Calculations on the (101) surface of Sc2ZrCo3 in P4/mmm (11.8 Å film) with r2SCAN+rVV10 yield a magnetization M of 0.25 μ_B/atom.
Calculations on tetragonal AlAg5Co2 in #99 with BEEF-vdW yield a magnetization M of 0.22 μ_B/atom.
Calculations on trigonal TiTl2LiCl6 (10-10) in #164 (film thickness 17.8 Å) with HSE06 hybrid DFT yield a magnetization M of 0.10 μ_B/atom.
With HSE06 hybrid DFT, we obtain for tetragonal MnY2MgB in #123 a magnetization M of 0.47 μ_B/atom.